Calculated properties

1. monoclinic Ca<sub>2</sub>InRuO<sub>6</sub> (space group No. 14): r2SCAN meta-GGA average spin moment m<sub>s</sub> per Ru site including the moments it induces 3 μB
2. trigonal NaZnRhF<sub>6</sub> (space group No. 163): r²SCAN shifted to the HSE06 gap long-wavelength index of refraction 1.55, optical dielectric constant 2.40, index of refraction n for 589 nm light 1.56, static electronic birefringence 0.052, Δn(589 nm) 0.056, ν<sub>d</sub> 55